## bixbyite In2O3 (Ia-3), Y on In's site, charge 0, on the In site with 6 O at 2.13 to 2.23 Å
r2SCAN meta-GGA results
remark: such values missed their lab check, which had only other elements
mean initial-state In 3d binding energy shift of 6 atoms at 3.4 Å from the defect centre, relative to the pristine crystal: 0.01 eV
In 3d binding energy shift relative to defect-free bulk in the initial-state approximation (single atom 3.9 Å from the defect centre): 0.02 eV
In 3d binding energy shift relative to defect-free bulk in the initial-state approximation (single atom 5.1 Å from the defect centre): -0.04 eV